Simulation summary

Compound	Case	Functional	Ta-Ta bond length (min) [Å]	max. Ta-Ta bond distance [Å]	Surface–adsorbate Ta–N bond length [Å]
pristine Ta(110)	surface Ta atom (bonded to 10 Ta, and to N of the adsorbate; level with the adsorbate-free surface's top heavy atom; one of 2 alike) beside adsorbed atomic N, 0.81 nm⁻² coverage	r²SCAN+rVV10	2.77	3.35	2.22